DFT results

compound  space group  theory  remark  ΔH$_{mix}$ relative to Y$_2$CoPtC (P4/mmm) and Y$_2$CoPtB (P4/mmm) [meV atom⁻¹]
Y4Co2Pt2BC  I4/mmm  PBEsol  doubtful: the cell and its end members may not have kept one structure  3.826